First-principles data

Compound & Symmetry & System & Theory & Remark & Result \\
\hline
orthorhombic Fe2MnPt & Pmm2 & lead incorporated on the platinum sublattice (Pb_Pt) (8-fold site), 25% Pb doping & DFT (PBEsol) & - & DOS within ~0.4 eV of EF 1.064 states/eV per atom; degree of spin polarisation around EF -37.76 %; total spin magnetic moment of the cell 35.59 Bohr magnetons; largest atomic spin magnetic moment 3.269 Bohr magnetons \\
rhombohedral GaIn2O6Sc & R3 & - & DFT-LDA & doubtful & directionally averaged hole effective mass (harmonic mean) 1.934 mₑ \\